DFT results

Within SevenNet-0 (machine-learned potential), Eu$_4$MgZn$_3$Ge$_4$ (space group Imm2) (remark: without LO-TO splitting) is found to have a highest-frequency Γ mode without LO–TO splitting of 261 cm^-1.